According to LAK on r2SCAN geometries, an O atom (bonded to 2 In and 2 Ga; 2.54 Å from the defect) at interstitial H (charge +1; as a hydroxyl; nearest metals In at 2.5 Å, In at 2.7 Å, Ga at 2.7 Å, In at 2.7 Å and In at 2.9 Å) in amorphous indium gallium oxide with an atomic In:Ga ratio of 2:1 (remark: such values missed their lab check; a learned potential made the glass) has a ¹⁷O C_Q of -2.32 MHz.